Calculated properties

InCu$_{2}$Hf$_{2}$ in P4/mbm
functional: DFT (r2SCAN)
minimum Cu–Cu interatomic distance: 2.46 Å
first-neighbor distance r(Hf–Cu): 2.72 Å
first-neighbor distance r(Cu–In): 2.77 Å

PtNiSe$_{4}$ in P2/m
functional: r2SCAN+rVV10
first-neighbor distance r(Ni–Se): 2.40 Å
first-neighbor distance r(Pt–Se): 2.49 Å

ZnY$_{3}$ in Immm
functional: DFT (r2SCAN)
first-neighbor distance r(Y–Zn): 3.02 Å

Al$_{8}$W$_{2}$V in C2/m
functional: DFT (r2SCAN)
first-neighbor distance r(W–Al): 2.60 Å
first-neighbor distance r(V–Al): 2.61 Å
minimum Al–Al interatomic distance: 2.64 Å

Pt$_{3}$Ni$_{2}$Ca in P6/mmm
functional: DFT (r2SCAN)
first-neighbor distance r(Ni–Pt): 2.53 Å
first-neighbor distance r(Ca–Ni): 3.07 Å

CuPmLa$_{2}$S$_{5}$ in Cmc2$_{1}$
functional: DFT (r2SCAN)
first-neighbor distance r(Cu–S): 2.28 Å
first-neighbor distance r(Pm–S): 2.75 Å
first-neighbor distance r(La–S): 2.94 Å

AlMnGe in Pnma
functional: DFT (r2SCAN)
first-neighbor distance r(Mn–Ge): 2.62 Å
first-neighbor distance r(Al–Ge): 2.63 Å

HfMgTl$_{2}$O$_{6}$ in R3
functional: DFT (r2SCAN)
first-neighbor distance r(Hf–O): 2.05 Å
first-neighbor distance r(Mg–O): 2.09 Å
first-neighbor distance r(Tl–O): 2.17 Å

VTl$_{2}$I$_{2}$Br$_{4}$ in Immm
functional: r2SCAN+U+rVV10
first-neighbor distance r(V–Br): 2.46 Å
first-neighbor distance r(V–I): 2.75 Å
first-neighbor distance r(Tl–Br): 3.52 Å

Al$_{4}$NiCa in Cmcm
functional: DFT (r2SCAN)
first-neighbor distance r(Ni–Al): 2.30 Å
minimum Al–Al interatomic distance: 2.60 Å
first-neighbor distance r(Ca–Al): 3.06 Å

Ti2Au6In in C2/m
functional: DFT (r2SCAN)
minimum Au–Au interatomic distance: 2.80 Å
first-neighbor distance r(Au–In): 2.81 Å
first-neighbor distance r(Ti–Au): 2.82 Å

Al$_{5}$TaTi$_{6}$ in Cmmm
functional: DFT (r2SCAN)
first-neighbor distance r(Ti–Al): 2.67 Å
first-neighbor distance r(Ti–Ta): 2.76 Å

DyCoC$_{6}$N$_{6}$ in P6$_{3}$/mmc
functional: DFT (r2SCAN)
first-neighbor distance r(C–N): 1.16 Å
first-neighbor distance r(Co–C): 1.87 Å
first-neighbor distance r(Dy–N): 2.35 Å

C$_{12}$H$_{11}$ClN$_{2}$O$_{3}$ in P2$_{1}$
functional: r2SCAN+rVV10
first-neighbor distance r(C–Cl): 1.74 Å

NpI$_{3}$Br in Cmcm
functional: r2SCAN+rVV10
first-neighbor distance r(Np–Br): 2.65 Å
first-neighbor distance r(Np–I): 2.90 Å

UCdCsI$_{6}$ in P312
functional: r2SCAN+U
first-neighbor distance r(Cd–I): 3.02 Å
first-neighbor distance r(U–I): 3.16 Å
first-neighbor distance r(Cs–I): 3.88 Å